Computed values

Formula, Symmetry, Method, Result
Sr3CaO4, Pm-3m, "r²SCAN, harmonic", "r2SCAN frequency of the lowest optical mode at Γ (negative values denote imaginary frequencies) 87 cm⁻¹; highest zone-centre mode frequency from r²SCAN, neglecting LO–TO splitting 348 cm⁻¹; lowest wavenumber of the cell-doubling phonons calculated with r2SCAN (negative if imaginary) 93 cm⁻¹; largest imaginary phonon frequency (r2SCAN, given as negative, 0 if none) 0 cm⁻¹; highest frequency in the r²SCAN phonon dispersion 494 cm⁻¹; avg. phonon freq. (DFT, r2SCAN) 231 cm⁻¹"
AlB2-type ScB2, -, linear response in r²SCAN, electron-phonon interaction constant λ 0.32